| crystal | system | functional | remark | calculated mean energy of the majority-spin Bi s level in the gap (above the valence band edge) [eV] | calculated bottom of the majority-spin Bi s level in the gap (above the valence band edge) [eV] | calculated top of the majority-spin Bi s level in the gap (above the valence band edge) [eV] | filling of the majority-spin Bi s level in the gap [%] | share on Bi of the majority-spin Bi s level in the gap [%] |
|---|---|---|---|---|---|---|---|---|
| P42/mnm phase of SnO2 containing 1.1×10²¹ bismuth atoms per cm³ in place of 4.17% of its tin atoms | periodic dopants in charge state q = 0, undoped lattice parameters from r2SCAN, w/o SOC | r²SCAN | not checked against measurements; its carriers are neither clearly free nor bound | 1.42 | 1.21 | 1.51 | 93 | 30 |
| heavily Bi-doped 4H-SiC (P6_3mc) with 2.08% substitution on the Si sublattice (1.0×10²¹ cm⁻³) | periodic supercell, dopant charge state q = 0, k site next to 4 C, undoped r2SCAN cell parameters, site point group 3m, SOC not included | TASK on r2SCAN geometries | not checked against measurements; another form is close in energy, and other methods may prefer it | 2.77 | 2.29 | 2.98 | 62 | 31 |
| SnO2 (P42/mnm) with Bi on 6.25% of the Sn sites (1.7×10²¹ cm⁻³) | periodic array of neutral dopants, at the undoped r2SCAN lattice, no spin-orbit coupling | r²SCAN | not checked against measurements; its carriers are neither clearly free nor bound | 1.47 | 1.13 | 1.61 | 88 | 31 |
| SnO2 (P42/mnm) with Bi on 2.08% of the Sn sites (5.7×10²⁰ cm⁻³) | periodic array of neutral dopants, at the undoped r2SCAN lattice, no spin-orbit coupling | r²SCAN | not checked against measurements; its carriers are neither clearly free nor bound | 1.38 | 1.34 | 1.41 | 96 | 30 |